Computed values

- a-Nb0.68La0.32O2.18: r²SCAN+rVV10 (remark: a learned potential made the glass) optical dielectric constant 4.36, total static dielectric constant 23.9
- a-Ti0.85Bi0.08Si0.07O1.96: r²SCAN with HSE06's shift (remark: a learned potential made the glass) theoretical E_Tauc 3.993 eV, refractive index at 633 nm 2.345
- a-B0.42Al0.39Ba0.19O1.405: r²SCAN (remark: a learned potential made the glass) static relative permittivity ε_r 7.308
- a-Mg0.5Si0.4Ta0.1OxNy (N/(N+O) = 0.35): r²SCAN (remark: a learned potential made the glass) theoretical gap with tail states 3.104 eV
- amorphous Zn46In39Hf15 oxide: r²SCAN with HSE06's shift (remark: a learned potential made the glass) refractive index at 633 nm 2.087
- amorphous Si75Zr25 oxynitride with 14% N: r²SCAN+rVV10 (remark: a learned potential made the glass; this method failed its lab check; its conductivities tend to be low) Allen–Feldman (AF) thermal conductivity at T = 300 K 0.831 W/m-K, thermal diffusivity coefficient at 300 K 0.434 mm²/s
- a-Hf0.65Al0.35O1.825: r²SCAN with HSE06's shift (remark: a learned potential made the glass) theoretical E_Tauc 5.713 eV, refractive index at 633 nm 1.970
- a-Nb0.32Ba0.09Te0.59O2.07: r²SCAN+rVV10 (remark: a learned potential made the glass; this method failed its lab check; its conductivities tend to be low) Allen–Feldman (AF) thermal conductivity at T = 300 K 0.537 W/m-K, thermal diffusivity coefficient at 300 K 0.267 mm²/s